Calculated properties

Ga at the bcc Mo Σ3(110) twist grain boundary, 0.84 nm² per solute atom | RPBE (remark: the same calculation in r2SCAN missed its lab check) | lowest segregation energy, referenced to a substitutional site in bulk Mo (negative values favour segregation) -0.10 eV